With HSE06, we obtain for the As_Si–As_Si center in alpha-quartz SiO₂ [No. 154] (charge +1, spin 1/2, about C1 symmetry, nucleus: O with 1 Si at 1.64 Å and 1 As at 1.71 Å, 1.71 Å from the atom with the most spin) (remark: this charge is never the stable one) a ¹⁷O HFC principal value A_ii (lowest in magnitude) of -28.9 MHz, a ¹⁷O A-tensor eigenvalue of intermediate magnitude of -29.2 MHz, a ¹⁷O principal hyperfine coupling constant (largest in magnitude) of -49.9 MHz and a core-polarization contribution to the ¹⁷O isotropic hyperfine coupling constant of 4.13 MHz.